Computed values

According to HSE06, CdHgZnSe3 (space group Cc) (remark: doubtful: it includes the strain energy of another functional's geometry) has a mixing enthalpy with respect to Imm2 Cd<sub>2</sub>ZnSe<sub>3</sub> and Imm2 Hg<sub>2</sub>ZnSe<sub>3</sub> of 0.432 meV atom⁻¹.